Simulation summary

According to DFT (PBEsol), a (01-12) slab of Zr4W3Re5 (space group R-3m) has a surface formation energy of 3.15 J/m^2.
At the r2SCAN meta-GGA level, a (112) slab of YPt5Si (space group P4/mmm) shows a surface formation energy of 1.73 J/m^2.
According to r2SCAN meta-GGA, a (11-22) slab of Sm3Sc2Pt3 (space group P6_3/mcm) has a surface formation energy of 1.15 J/m^2.
According to r2SCAN meta-GGA, a (11-20) slab of Sr7Nb2O12 (space group R-3) has a surface formation energy of 0.88 J/m^2.
According to r2SCAN+rVV10, a (100) slab of half-Heusler ScPtSb has a surface formation energy of 1.63 J/m^2.
At the r2SCAN meta-GGA level, a (10-2) slab of Na6(BO4)(BO3) (space group P-1) shows a surface formation energy of 0.48 J/m^2.
According to r2SCAN meta-GGA, a (0001) slab of ScHf2N (space group R-3m) has a surface formation energy of 1.58 J/m^2.
According to r2SCAN+rVV10, a (131) slab of Nb3W2Si3C (space group C2/m) has a surface formation energy of 2.73 J/m^2.